Simulation summary

ScTlSe₂O₈ (P3̄m1); DD-RSH-CAM; computed bandgap: 6.88 eV
Fe₄ZnGa₃ (R3̄m); HSE03; V/N: 13.7 Å³ per atom
perovskite YRuO₃; SevenNet-0 (machine-learned potential); Voigt–Reuss–Hill shear modulus: 41.68 GPa; Young's modulus E in the Hill approximation: 115.1 GPa; Poisson's ratio (Voigt–Reuss–Hill average): 0.381; isotropic aggregate V_P: 5.674 km s⁻¹; transverse acoustic velocity v_T in polycrystalline form: 2.490 km s⁻¹; Debye characteristic temperature from elastic data: 368.1 K
Ni2In3 (P-3m1), +1.2% uniaxial strain along [0001]; DFT-r2SCAN; lattice parameter a: 4.365 Å; lattice parameter c: 5.380 Å; ρ_calc: 8.640 g/cm³; average nearest-neighbor distance: 2.644 Å; shortest In nearest-neighbour distance: 2.633 Å; maximum distance from In to its first-shell neighbors: 3.154 Å [experiment: unstrained Ni2In3 (δ', D5_13, P-3m1): a = 4.387, c = 5.295 Å]
Co₂Sn₃ (P4̄c2), (001)-plane biaxial strain: +1%; DFT-PBEsol; ε_zz (z normal to the (001) plane): -0.884 %
Cs₂IrF₅ (P4/mmm); r2SCAN+rVV10; V/N: 21.3 Å³ per atom
MgMn₄S₃Se₂ (R3m); DFT-PBEsol (remark: not the ground state); DOS near E_F (about ±0.2 eV): 0.376 states/eV per atom; spin polarisation of the electronic states near the Fermi level: -55.45 %; Voigt–Reuss–Hill shear modulus: 14.08 GPa; Young's modulus E in the Hill approximation: 38.37 GPa; single-crystal elastic constant C11: 70.00 GPa; single-crystal elastic constant C12: 37.09 GPa
VGaSe₂ (R3̄m); RPA@r2SCAN; heat of formation: -0.49 eV atom⁻¹